According to vdW-DF-C09, Ruddlesden-Popper barium orthoplumbate has a lowest q = 0 optical phonon frequency ν_opt (minus sign if imaginary) of 72.57 cm-1.